Computed values

When an isolated neutral Y–Ru atom pair (lowest-lying state found, central collision (b = 0), energy in the centre-of-mass frame) is calculated with scalar-relativistic Hartree-Fock (remark: not checked against measurements), the distance of closest approach (at 3000 eV) is 0.4728 Å. When an isolated neutral K–I atom pair (lowest-lying state found, central collision (b = 0), energy in the centre-of-mass frame) is calculated with scalar-relativistic LDA (remark: not checked against measurements), the distance of closest approach (at 1000 eV) is 0.603 Å and the distance of closest approach (at 3000 eV) is 0.4102 Å.